Calculated properties

compound, symmetry, case, theory, remark, "near-Fermi-level density of states (DOS, window half-width ≈ 0.4 eV) [states/eV per atom]"
Pt2In3, #164, "palladium-on-platinum substitution, substitution level 1/18", HSE, -, 0.194
PdNb2Se6, #12, "neutral selenium vacancy defect (site 2 of 3), 27-atom simulation cell", r²SCAN, -, 0.235
Zr4Co7Ge6, #229, "iron-on-cobalt substitution (6-fold site), substitution level 1/14", HISS, -, 0.387
Ca6NiAs2, #189, "neutral nickel-on-arsenic antisite, 27-atom simulation cell", MS-B86bl, -, 0.501
PtTa2S6, #12, -, DFT-LDA, -, 0.141
VHf4TaC6, P1, -, vdW-DF, -, 0.324
PdZn5, #189, "neutral zinc vacancy defect (next to 2 Pd and 10 Zn), 36-atom simulation cell", r²SCAN, -, 0.263
LaCoGa6, #123, -, DFT-LDA, -, 0.407
Mg4CuGa, #97, -, HISS, -, 0.305
Mg2Rh5B4, Fmmm, "N substituting for B, 25% N", LDA (VWN), -, 0.352
La3Cu4Zn7, C2/m, -, WC, -, 0.557
TiWMo2Si8, #123, -, optB88-vdW, -, 0.232
Al8C3N4, #166, "tin-on-aluminum substitution (next to 1 C and 3 N), substitution level 1/24", DFT-LDA, -, 0.050
A15 Nb3Al, -, "platinum-on-aluminum substitution, dopant: Pt, 25%", GGA-PBEsol, -, 1.036
Y4Ni3Bi8, #115, "neutral bismuth-on-nickel antisite (site 3 of 3), 30-atom simulation cell", HSE, doubtful, 0.385
IrRh2Al8, #1, "neutral aluminum vacancy defect (site 6 of 8), 33-atom simulation cell", GGA-PBEsol, -, 0.354